Relaxed structures from a DFT study of TaF5 adsorbed on Al-terminated Al3Ta(110) precovered with 2.9 C2H5 per nm²

They can include metastable forms and reference structures, such as a clean host or a free molecule. Learned potentials proposed many of the starting structures, and made any amorphous part.

A slab (Al66C8F5H20Ta19), relaxed in rev-vdW-DF2 with the first 48 atoms held:
118
Lattice="10.8783 0 0 -2.7196 12.8247 0 0 0 27.5" pbc="T T F"
Al 1.36 2.138 6
Al 4.079 2.138 6
Al 6.799 2.138 6
Al 9.518 2.138 6
Al -1.36 6.412 6
Al 1.36 6.412 6
Al 4.079 6.412 6
Al 6.799 6.412 6
Al -1.36 10.687 6
Al 1.36 10.687 6
Al 4.079 10.687 6
Al 6.799 10.687 6
Al 0 0 7.36
Ta 2.72 0 7.36
Al 5.439 0 7.36
Ta 8.159 0 7.36
Ta 0 4.275 7.36
Al 2.72 4.275 7.36
Ta 5.439 4.275 7.36
Al 8.159 4.275 7.36
Al 0 8.55 7.36
Ta 2.72 8.55 7.36
Al 5.439 8.55 7.36
Ta 8.159 8.55 7.36
Al 1.36 2.138 8.72
Al 4.079 2.138 8.72
Al 6.799 2.138 8.72
Al 9.518 2.138 8.72
Al -1.36 6.412 8.72
Al 1.36 6.412 8.72
Al 4.079 6.412 8.72
Al 6.799 6.412 8.72
Al -1.36 10.687 8.72
Al 1.36 10.687 8.72
Al 4.079 10.687 8.72
Al 6.799 10.687 8.72
Ta 0 0 10.079
Al 2.72 0 10.079
Ta 5.439 0 10.079
Al 8.159 0 10.079
Al 0 4.275 10.079
Ta 2.72 4.275 10.079
Al 5.439 4.275 10.079
Ta 8.159 4.275 10.079
Ta 0 8.55 10.079
Al 2.72 8.55 10.079
Ta 5.439 8.55 10.079
Al 8.159 8.55 10.079
Al 4.088 2.127 11.401
Al 6.811 2.14 11.411
Al 9.526 2.143 11.365
Al 1.352 6.407 11.366
Al 4.067 6.41 11.412
Al 6.79 6.422 11.401
Al 1.356 10.687 11.376
Al 6.802 10.687 11.377
Al 1.365 2.124 11.477
Al 9.514 6.426 11.477
Al -1.36 10.687 11.509
Al 4.079 10.688 11.499
Ta 2.776 0.003 12.741
Ta 0 4.275 12.724
Ta 8.102 8.546 12.745
Ta 8.196 0.025 12.757
Ta 5.439 4.275 12.807
Ta 2.682 8.527 12.76
Al 2.686 4.201 12.955
Al 8.192 4.349 12.953
Al -0.063 8.563 13.022
Al 5.389 8.563 13.045
Al -2.656 12.815 13.016
Al 2.77 12.813 13.045
Al 9.562 2.166 13.951
Al 1.317 6.383 13.952
Al 1.361 10.69 13.971
Al 6.803 10.688 13.972
Al 4.05 2.095 14.075
Al 6.897 2.134 14.095
Al 3.981 6.416 14.097
Al 6.827 6.452 14.077
Al 1.342 2.088 14.338
Al -1.342 6.459 14.338
Al -1.36 10.695 14.38
Al 4.08 10.688 14.369
Ta 5.438 4.273 15.639
F 4.152 2.705 15.889
F 6.845 2.801 15.889
F 4.033 5.743 15.89
F 6.726 5.839 15.889
C 1.172 2.115 16.352
C -1.174 6.42 16.352
C -1.335 10.696 16.395
C 4.109 10.671 16.385
H 9.941 2.707 16.542
H 0.945 5.864 16.541
H 10.213 0.947 16.649
H 1.845 1.336 16.749
H 1.588 3.084 16.684
H 9.307 5.441 16.676
H 0.643 7.619 16.654
H 4.083 9.607 16.683
H -1.747 9.724 16.721
H 3.154 11.103 16.734
H -2.062 11.462 16.725
H 0.448 11.924 16.74
H 5.324 12.459 16.744
H 9.016 7.182 16.755
H 0.761 10.174 16.774
H 6.253 10.95 16.767
C -0.239 1.93 16.915
C 0.234 6.628 16.916
C 0.025 10.952 17.048
C 5.282 11.399 17.046
F 5.441 4.272 17.562
H -0.268 2.004 18.015
H 0.263 6.55 18.016
H 5.225 11.37 18.147
H -0.028 10.956 18.151

A slab (Al66C8F5H20Ta19), relaxed in rev-vdW-DF2 with the first 48 atoms held:
118
Lattice="10.8783 0 0 -2.7196 12.8247 0 0 0 27.5" pbc="T T F"
Al 1.36 2.138 6
Al 4.079 2.138 6
Al 6.799 2.138 6
Al 9.518 2.138 6
Al -1.36 6.412 6
Al 1.36 6.412 6
Al 4.079 6.412 6
Al 6.799 6.412 6
Al -1.36 10.687 6
Al 1.36 10.687 6
Al 4.079 10.687 6
Al 6.799 10.687 6
Al 0 0 7.36
Ta 2.72 0 7.36
Al 5.439 0 7.36
Ta 8.159 0 7.36
Ta 0 4.275 7.36
Al 2.72 4.275 7.36
Ta 5.439 4.275 7.36
Al 8.159 4.275 7.36
Al 0 8.55 7.36
Ta 2.72 8.55 7.36
Al 5.439 8.55 7.36
Ta 8.159 8.55 7.36
Al 1.36 2.138 8.72
Al 4.079 2.138 8.72
Al 6.799 2.138 8.72
Al 9.518 2.138 8.72
Al -1.36 6.412 8.72
Al 1.36 6.412 8.72
Al 4.079 6.412 8.72
Al 6.799 6.412 8.72
Al -1.36 10.687 8.72
Al 1.36 10.687 8.72
Al 4.079 10.687 8.72
Al 6.799 10.687 8.72
Ta 0 0 10.079
Al 2.72 0 10.079
Ta 5.439 0 10.079
Al 8.159 0 10.079
Al 0 4.275 10.079
Ta 2.72 4.275 10.079
Al 5.439 4.275 10.079
Ta 8.159 4.275 10.079
Ta 0 8.55 10.079
Al 2.72 8.55 10.079
Ta 5.439 8.55 10.079
Al 8.159 8.55 10.079
Al 1.359 2.135 11.374
Al 6.796 2.137 11.365
Al -1.35 6.417 11.37
Al 1.367 6.414 11.42
Al 4.091 6.402 11.4
Al 1.355 10.7 11.404
Al 4.079 10.686 11.41
Al 6.789 10.685 11.371
Al 4.075 2.132 11.495
Al 9.521 2.146 11.492
Al 6.808 6.397 11.486
Al -1.371 10.699 11.483
Ta 8.141 0.003 12.738
Ta 5.451 4.256 12.726
Ta 8.145 8.548 12.735
Ta 0.02 4.304 12.765
Ta -0.015 12.816 12.756
Al -0.034 8.614 12.932
Ta 2.76 8.555 12.861
Al 5.402 0.031 12.997
Al 10.866 0.002 13.012
Al 2.734 4.242 12.999
Al 8.171 4.276 12.99
Al 5.478 8.467 13.03
Al 1.366 2.127 13.978
Al 6.797 2.152 13.965
Al 9.491 6.448 13.971
Al 6.793 10.672 13.971
Al 4.152 6.247 14.083
Al 1.262 6.446 14.119
Al 1.258 10.694 14.112
Al 4.149 10.821 14.079
Al 9.521 2.143 14.339
Al 6.841 6.357 14.329
Al -1.435 10.704 14.318
Al 4.072 2.139 14.354
Ta 2.908 8.56 15.556
F 3.604 6.484 15.79
F 3.615 10.641 15.79
F 1.328 7.264 15.873
F 1.347 9.865 15.868
C 7.042 6.101 16.327
F 4.684 8.566 16.253
C -1.594 10.815 16.335
C 4.166 2.097 16.369
C 9.537 2.187 16.359
H 7.132 5.009 16.476
H 7.449 12.002 16.549
H 6.311 2.497 16.612
H 9.181 6.53 16.621
H 7.173 10.24 16.573
H 5.887 0.767 16.675
H 8.977 1.305 16.716
H 3.423 1.362 16.722
H 0.604 3.144 16.688
H 3.822 3.088 16.72
H 8.94 3.072 16.652
H -1.174 9.872 16.728
H -0.918 11.622 16.67
H 0.655 1.366 16.764
H 6.079 6.398 16.775
H 8.122 7.933 16.845
C 7.874 11.041 16.884
C 5.543 1.777 16.958
C 0.042 2.251 17.014
C 8.19 6.846 17.006
H 7.846 11.049 17.988
H 5.556 1.827 18.06
H -0.015 2.294 18.115
H 8.217 6.671 18.096

A slab (Al66C8F5H20Ta19), relaxed in rev-vdW-DF2 with the first 48 atoms held:
118
Lattice="10.8783 0 0 -2.7196 12.8247 0 0 0 27.5" pbc="T T F"
Al 1.36 2.138 6
Al 4.079 2.138 6
Al 6.799 2.138 6
Al 9.518 2.138 6
Al -1.36 6.412 6
Al 1.36 6.412 6
Al 4.079 6.412 6
Al 6.799 6.412 6
Al -1.36 10.687 6
Al 1.36 10.687 6
Al 4.079 10.687 6
Al 6.799 10.687 6
Al 0 0 7.36
Ta 2.72 0 7.36
Al 5.439 0 7.36
Ta 8.159 0 7.36
Ta 0 4.275 7.36
Al 2.72 4.275 7.36
Ta 5.439 4.275 7.36
Al 8.159 4.275 7.36
Al 0 8.55 7.36
Ta 2.72 8.55 7.36
Al 5.439 8.55 7.36
Ta 8.159 8.55 7.36
Al 1.36 2.138 8.72
Al 4.079 2.138 8.72
Al 6.799 2.138 8.72
Al 9.518 2.138 8.72
Al -1.36 6.412 8.72
Al 1.36 6.412 8.72
Al 4.079 6.412 8.72
Al 6.799 6.412 8.72
Al -1.36 10.687 8.72
Al 1.36 10.687 8.72
Al 4.079 10.687 8.72
Al 6.799 10.687 8.72
Ta 0 0 10.079
Al 2.72 0 10.079
Ta 5.439 0 10.079
Al 8.159 0 10.079
Al 0 4.275 10.079
Ta 2.72 4.275 10.079
Al 5.439 4.275 10.079
Ta 8.159 4.275 10.079
Ta 0 8.55 10.079
Al 2.72 8.55 10.079
Ta 5.439 8.55 10.079
Al 8.159 8.55 10.079
Al 4.08 2.135 11.402
Al 6.803 2.131 11.408
Al 9.522 2.137 11.368
Al 4.064 6.416 11.4
Al 6.788 6.418 11.409
Al 9.506 6.417 11.365
Al 1.369 10.686 11.375
Al 6.806 10.686 11.373
Al 1.362 2.135 11.482
Al 1.344 6.417 11.482
Al -1.35 10.688 11.502
Al 4.086 10.683 11.503
Ta 2.775 0.008 12.743
Ta -0.045 4.281 12.725
Ta 2.711 8.537 12.749
Ta 8.198 0.013 12.757
Ta 5.429 4.275 12.81
Ta 8.134 8.537 12.759
Al 8.155 4.274 12.923
Al 0.064 0.003 13.011
Al 2.655 4.267 12.978
Al -0.012 8.563 13.007
Al 5.414 8.564 13.048
Al 2.771 12.814 13.048
Al 9.556 2.159 13.953
Al 9.52 6.396 13.961
Al 1.388 10.684 13.972
Al 6.816 10.697 13.972
Al 4.048 2.109 14.067
Al 6.898 2.119 14.101
Al 4.022 6.433 14.075
Al 6.864 6.428 14.091
Al 1.3 6.417 14.319
Al 1.333 2.107 14.352
Al -1.335 10.728 14.359
Al 4.095 10.687 14.365
Ta 5.477 4.272 15.644
F 4.176 2.69 15.862
F 6.86 2.805 15.914
F 4.152 5.837 15.865
F 6.842 5.752 15.915
C 1.165 6.523 16.335
C 1.204 2.091 16.366
C 4.147 10.629 16.38
C -1.301 10.676 16.376
H 10.013 2.789 16.606
H -0.869 5.74 16.611
H -0.777 7.522 16.586
H 10.189 1.016 16.659
H 1.842 1.265 16.729
H 1.678 3.024 16.721
H 1.679 5.626 16.725
H 1.766 7.39 16.659
H 3.915 9.586 16.665
H -1.797 9.74 16.69
H 0.744 9.967 16.74
H 6.309 10.468 16.725
H 3.301 11.238 16.748
H -1.957 11.5 16.717
H 0.582 11.741 16.732
H 5.693 12.135 16.756
C -0.207 1.966 16.946
C -0.251 6.608 16.912
C 0.079 10.803 17.027
C 5.45 11.095 17.032
F 5.269 4.27 17.555
H -0.215 2.005 18.049
H -0.255 6.619 18.015
H 0.028 10.799 18.129
H 5.411 11.048 18.134

A slab (Al66C8F5H20Ta19), relaxed in rev-vdW-DF2 with the first 48 atoms held:
118
Lattice="10.8783 0 0 -2.7196 12.8247 0 0 0 27.5" pbc="T T F"
Al 1.36 2.138 6
Al 4.079 2.138 6
Al 6.799 2.138 6
Al 9.518 2.138 6
Al -1.36 6.412 6
Al 1.36 6.412 6
Al 4.079 6.412 6
Al 6.799 6.412 6
Al -1.36 10.687 6
Al 1.36 10.687 6
Al 4.079 10.687 6
Al 6.799 10.687 6
Al 0 0 7.36
Ta 2.72 0 7.36
Al 5.439 0 7.36
Ta 8.159 0 7.36
Ta 0 4.275 7.36
Al 2.72 4.275 7.36
Ta 5.439 4.275 7.36
Al 8.159 4.275 7.36
Al 0 8.55 7.36
Ta 2.72 8.55 7.36
Al 5.439 8.55 7.36
Ta 8.159 8.55 7.36
Al 1.36 2.138 8.72
Al 4.079 2.138 8.72
Al 6.799 2.138 8.72
Al 9.518 2.138 8.72
Al -1.36 6.412 8.72
Al 1.36 6.412 8.72
Al 4.079 6.412 8.72
Al 6.799 6.412 8.72
Al -1.36 10.687 8.72
Al 1.36 10.687 8.72
Al 4.079 10.687 8.72
Al 6.799 10.687 8.72
Ta 0 0 10.079
Al 2.72 0 10.079
Ta 5.439 0 10.079
Al 8.159 0 10.079
Al 0 4.275 10.079
Ta 2.72 4.275 10.079
Al 5.439 4.275 10.079
Ta 8.159 4.275 10.079
Ta 0 8.55 10.079
Al 2.72 8.55 10.079
Ta 5.439 8.55 10.079
Al 8.159 8.55 10.079
Al 1.365 2.133 11.377
Al 6.808 2.136 11.367
Al 1.363 6.408 11.408
Al 4.087 6.409 11.409
Al 6.802 6.412 11.375
Al 1.346 10.692 11.406
Al 4.072 10.691 11.408
Al 6.786 10.692 11.371
Al 4.082 2.129 11.493
Al 9.531 2.145 11.499
Al -1.357 6.412 11.486
Al -1.375 10.69 11.487
Ta 8.139 0.005 12.739
Ta 5.481 4.269 12.736
Ta 8.1 8.554 12.726
Ta 0.054 4.29 12.751
Ta -0.011 12.808 12.76
Ta 2.751 8.551 12.857
Al 5.404 0.029 12.997
Al 10.866 0.007 13.015
Al 2.757 4.245 12.994
Al 8.224 4.285 13.015
Al -0.069 8.544 12.96
Al 5.441 8.544 12.982
Al 1.379 2.131 13.977
Al 6.824 2.146 13.964
Al 6.823 6.422 13.966
Al 6.788 10.68 13.973
Al 4.178 6.258 14.099
Al 1.279 6.422 14.096
Al 1.251 10.672 14.107
Al 4.141 10.829 14.085
Al -1.445 10.679 14.334
Al 4.095 2.146 14.356
Al 9.543 2.178 14.359
Al 9.465 6.4 14.365
Ta 2.928 8.549 15.552
F 3.645 6.473 15.802
F 3.62 10.629 15.795
F 1.373 7.242 15.863
F 1.355 9.843 15.863
F 4.717 8.557 16.222
C 4.142 2.087 16.371
C 9.544 2.124 16.377
C 9.325 6.37 16.38
C -1.592 10.781 16.35
H 4.133 1.015 16.642
H 7.486 5.198 16.646
H 7.218 6.961 16.603
H 7.227 10.051 16.602
H 7.369 11.831 16.581
H 9.025 1.199 16.684
H 6.286 2.388 16.737
H 3.184 2.498 16.737
H 8.901 2.962 16.707
H -0.877 5.578 16.748
H -1.133 7.328 16.735
H -1.107 9.867 16.736
H -0.971 11.63 16.685
H 0.689 1.374 16.775
H 0.565 3.15 16.757
H 5.333 3.882 16.764
C 7.915 6.17 16.944
C 7.866 10.901 16.91
C 0.038 2.224 17.049
C 5.311 2.815 17.038
H 7.893 6.203 18.047
H 7.847 10.91 18.014
H 5.269 2.755 18.139
H -0.03 2.227 18.15

A slab (Al66C8F5H20Ta19), relaxed in rev-vdW-DF2 with the first 48 atoms held:
118
Lattice="10.8783 0 0 -2.7196 12.8247 0 0 0 27.5" pbc="T T F"
Al 1.36 2.138 6
Al 4.079 2.138 6
Al 6.799 2.138 6
Al 9.518 2.138 6
Al -1.36 6.412 6
Al 1.36 6.412 6
Al 4.079 6.412 6
Al 6.799 6.412 6
Al -1.36 10.687 6
Al 1.36 10.687 6
Al 4.079 10.687 6
Al 6.799 10.687 6
Al 0 0 7.36
Ta 2.72 0 7.36
Al 5.439 0 7.36
Ta 8.159 0 7.36
Ta 0 4.275 7.36
Al 2.72 4.275 7.36
Ta 5.439 4.275 7.36
Al 8.159 4.275 7.36
Al 0 8.55 7.36
Ta 2.72 8.55 7.36
Al 5.439 8.55 7.36
Ta 8.159 8.55 7.36
Al 1.36 2.138 8.72
Al 4.079 2.138 8.72
Al 6.799 2.138 8.72
Al 9.518 2.138 8.72
Al -1.36 6.412 8.72
Al 1.36 6.412 8.72
Al 4.079 6.412 8.72
Al 6.799 6.412 8.72
Al -1.36 10.687 8.72
Al 1.36 10.687 8.72
Al 4.079 10.687 8.72
Al 6.799 10.687 8.72
Ta 0 0 10.079
Al 2.72 0 10.079
Ta 5.439 0 10.079
Al 8.159 0 10.079
Al 0 4.275 10.079
Ta 2.72 4.275 10.079
Al 5.439 4.275 10.079
Ta 8.159 4.275 10.079
Ta 0 8.55 10.079
Al 2.72 8.55 10.079
Ta 5.439 8.55 10.079
Al 8.159 8.55 10.079
Al 4.088 2.127 11.4
Al 6.812 2.141 11.412
Al 9.527 2.143 11.368
Al 1.351 6.407 11.369
Al 4.066 6.41 11.413
Al 6.79 6.422 11.4
Al 1.357 10.687 11.374
Al 6.801 10.687 11.376
Al 1.364 2.122 11.478
Al -1.363 6.427 11.477
Al -1.361 10.688 11.504
Al 4.079 10.687 11.498
Ta 2.777 0 12.739
Ta 0.001 4.275 12.733
Ta 8.101 8.549 12.739
Ta 8.196 0.024 12.756
Ta 5.44 4.275 12.808
Ta 2.68 8.527 12.761
Al 2.687 4.2 12.959
Al 8.193 4.353 12.963
Al -0.062 8.573 12.996
Al 5.388 8.563 13.046
Al -2.657 12.81 13.011
Al 2.77 12.813 13.045
Al 9.563 2.163 13.958
Al 1.311 6.387 13.954
Al 1.363 10.691 13.972
Al 6.801 10.688 13.972
Al 4.05 2.096 14.073
Al 6.896 2.132 14.096
Al 3.979 6.415 14.1
Al 6.824 6.454 14.075
Al 1.345 2.072 14.338
Al -1.346 6.502 14.336
Al -1.362 10.686 14.376
Al 4.08 10.687 14.37
Ta 5.435 4.272 15.64
F 4.138 2.721 15.893
F 6.833 2.785 15.886
F 4.036 5.741 15.897
F 6.728 5.842 15.881
C 1.191 1.968 16.349
C -1.158 6.601 16.346
C -1.302 10.636 16.389
C 4.109 10.656 16.385
H 10.386 0.576 16.556
H 9.902 2.288 16.565
H -0.292 7.257 16.562
H 1.947 1.24 16.69
H -0.111 4.704 16.655
H 8.835 7.134 16.732
H 3.991 9.596 16.676
H -1.744 9.671 16.693
H 0.775 10.014 16.724
H 3.196 11.169 16.738
H 0.538 11.779 16.732
H 1.502 2.948 16.752
H 6.271 10.75 16.755
H -1.992 11.419 16.755
H 5.467 12.332 16.762
C -0.187 1.581 16.891
H 9.012 4.598 16.876
C -0.99 5.247 17.038
C 0.078 10.818 17.025
C 5.342 11.275 17.047
F 5.486 4.275 17.562
H -0.223 1.583 17.994
H -0.865 5.352 18.128
H 0.042 10.802 18.128
H 5.292 11.233 18.148

A slab (Al66C8F5H20Ta19), relaxed in rev-vdW-DF2 with the first 48 atoms held:
118
Lattice="10.8783 0 0 -2.7196 12.8247 0 0 0 27.5" pbc="T T F"
Al 1.36 2.138 6
Al 4.079 2.138 6
Al 6.799 2.138 6
Al 9.518 2.138 6
Al -1.36 6.412 6
Al 1.36 6.412 6
Al 4.079 6.412 6
Al 6.799 6.412 6
Al -1.36 10.687 6
Al 1.36 10.687 6
Al 4.079 10.687 6
Al 6.799 10.687 6
Al 0 0 7.36
Ta 2.72 0 7.36
Al 5.439 0 7.36
Ta 8.159 0 7.36
Ta 0 4.275 7.36
Al 2.72 4.275 7.36
Ta 5.439 4.275 7.36
Al 8.159 4.275 7.36
Al 0 8.55 7.36
Ta 2.72 8.55 7.36
Al 5.439 8.55 7.36
Ta 8.159 8.55 7.36
Al 1.36 2.138 8.72
Al 4.079 2.138 8.72
Al 6.799 2.138 8.72
Al 9.518 2.138 8.72
Al -1.36 6.412 8.72
Al 1.36 6.412 8.72
Al 4.079 6.412 8.72
Al 6.799 6.412 8.72
Al -1.36 10.687 8.72
Al 1.36 10.687 8.72
Al 4.079 10.687 8.72
Al 6.799 10.687 8.72
Ta 0 0 10.079
Al 2.72 0 10.079
Ta 5.439 0 10.079
Al 8.159 0 10.079
Al 0 4.275 10.079
Ta 2.72 4.275 10.079
Al 5.439 4.275 10.079
Ta 8.159 4.275 10.079
Ta 0 8.55 10.079
Al 2.72 8.55 10.079
Ta 5.439 8.55 10.079
Al 8.159 8.55 10.079
Al 1.354 2.136 11.372
Al 6.792 2.138 11.371
Al -1.346 6.414 11.436
Al 1.373 6.413 11.402
Al 4.092 6.411 11.415
Al 6.812 6.416 11.403
Al -1.369 10.681 11.373
Al 4.072 10.69 11.374
Al 4.076 2.131 11.488
Al 9.513 2.143 11.47
Al 1.352 10.685 11.492
Al 6.795 10.69 11.499
Ta 0.036 4.285 12.75
Ta -0.064 12.815 12.732
Ta 8.105 0.015 12.757
Ta 5.465 4.271 12.767
Ta 8.186 8.531 12.773
Ta 2.75 8.552 12.77
Al 5.367 0.001 12.998
Al 2.759 4.225 13.007
Al 8.196 4.272 12.981
Al 0.031 8.56 13.035
Al 5.474 8.594 13.008
Al 8.09 12.817 13.038
Al 1.342 2.118 13.954
Al 6.785 2.136 13.961
Al 1.406 6.395 14.02
Al 6.805 6.423 14.024
Al -1.377 10.694 13.965
Al 4.077 10.708 13.97
Al 4.105 6.405 14.05
Al -1.33 6.384 14.168
Al 9.495 2.157 14.291
Al 4.048 2.091 14.364
Al 1.344 10.717 14.359
Al 6.789 10.697 14.372
H 9.906 3.728 15.931
F 9.557 6.079 16.099
C 9.553 2.752 16.331
C 4.097 2.007 16.379
C 1.345 10.707 16.377
C 6.789 10.713 16.39
H 8.495 2.689 16.622
H 5.968 0.909 16.701
H 3.437 1.173 16.677
H 6.14 2.685 16.745
H 3.615 2.934 16.746
H 6.9 9.662 16.713
H 1.807 9.756 16.694
H 7.715 11.222 16.718
H 2.033 11.509 16.707
H -0.508 11.827 16.721
H 5.424 12.4 16.708
H 0.701 2.1 16.786
H -0.712 10.061 16.782
H 4.639 10.818 16.812
F 7.451 4.798 16.862
H 10.337 0.861 17.047
C 5.478 1.845 17.021
C -0.024 10.887 17.04
C 5.571 11.362 17.053
C -0.327 1.937 17.152
Ta 9.135 4.9 17.713
F 0.123 4.806 17.912
H 5.436 1.825 18.124
H 0.038 10.912 18.141
H -0.322 2.162 18.23
H 5.647 11.383 18.154
F 8.85 6.439 18.722
F 8.703 3.749 19.113

A slab (Al66C8H20Ta18), relaxed in rev-vdW-DF2 with the first 48 atoms held:
112
Lattice="10.8783 0 0 -2.7196 12.8247 0 0 0 27.5" pbc="T T F"
Al 1.36 2.138 6
Al 4.079 2.138 6
Al 6.799 2.138 6
Al 9.518 2.138 6
Al -1.36 6.412 6
Al 1.36 6.412 6
Al 4.079 6.412 6
Al 6.799 6.412 6
Al -1.36 10.687 6
Al 1.36 10.687 6
Al 4.079 10.687 6
Al 6.799 10.687 6
Al 0 0 7.36
Ta 2.72 0 7.36
Al 5.439 0 7.36
Ta 8.159 0 7.36
Ta 0 4.275 7.36
Al 2.72 4.275 7.36
Ta 5.439 4.275 7.36
Al 8.159 4.275 7.36
Al 0 8.55 7.36
Ta 2.72 8.55 7.36
Al 5.439 8.55 7.36
Ta 8.159 8.55 7.36
Al 1.36 2.138 8.72
Al 4.079 2.138 8.72
Al 6.799 2.138 8.72
Al 9.518 2.138 8.72
Al -1.36 6.412 8.72
Al 1.36 6.412 8.72
Al 4.079 6.412 8.72
Al 6.799 6.412 8.72
Al -1.36 10.687 8.72
Al 1.36 10.687 8.72
Al 4.079 10.687 8.72
Al 6.799 10.687 8.72
Ta 0 0 10.079
Al 2.72 0 10.079
Ta 5.439 0 10.079
Al 8.159 0 10.079
Al 0 4.275 10.079
Ta 2.72 4.275 10.079
Al 5.439 4.275 10.079
Ta 8.159 4.275 10.079
Ta 0 8.55 10.079
Al 2.72 8.55 10.079
Ta 5.439 8.55 10.079
Al 8.159 8.55 10.079
Al 1.369 2.131 11.369
Al 6.805 2.14 11.368
Al 1.363 6.409 11.395
Al 4.081 6.407 11.408
Al 6.807 6.416 11.392
Al 1.35 10.691 11.393
Al 4.068 10.692 11.411
Al 6.789 10.687 11.387
Al 4.086 2.135 11.487
Al 9.527 2.136 11.494
Al -1.354 6.417 11.499
Al -1.373 10.686 11.498
Ta 0.058 4.267 12.747
Ta -0.004 12.822 12.747
Ta 8.131 0.003 12.765
Ta 5.475 4.278 12.761
Ta 2.705 8.548 12.787
Ta 8.111 8.556 12.756
Al 5.414 0.052 12.997
Al 2.772 4.225 12.996
Al 8.219 4.303 13.018
Al -0.049 8.542 13.041
Al 5.41 8.549 12.972
Al 8.147 12.811 13.009
Al 1.38 2.129 13.965
Al 6.821 2.153 13.967
Al 1.373 6.367 14.004
Al 4.091 6.395 14.049
Al 6.792 6.445 14.001
Al 1.347 10.724 14.008
Al 4.059 10.702 14.045
Al 6.756 10.662 14.007
Al 4.093 2.135 14.346
Al 9.541 2.175 14.353
Al -1.353 6.404 14.383
Al -1.386 10.67 14.353
C 4.147 2.089 16.363
C 9.568 2.096 16.372
C 9.512 6.353 16.399
C -1.434 10.823 16.368
H -0.882 11.744 16.629
H 3.886 1.056 16.656
H 9.069 1.156 16.666
H 0.73 1.372 16.73
H 6.305 1.868 16.706
H 3.32 2.727 16.726
H 8.913 2.915 16.725
H 5.739 3.551 16.729
H -0.847 5.424 16.694
H -0.722 7.186 16.74
H 7.46 11.693 16.702
H 0.577 3.144 16.751
H 7.501 5.58 16.803
H 7.602 7.356 16.791
H 7.491 9.913 16.775
H -0.83 9.98 16.754
C 0.068 2.205 17.03
C 5.465 2.521 17.012
C 8.062 10.825 17.026
C 8.142 6.437 17.078
H 0.014 2.182 18.132
H 5.428 2.481 18.114
H 8.116 10.872 18.128
H 8.213 6.438 18.18
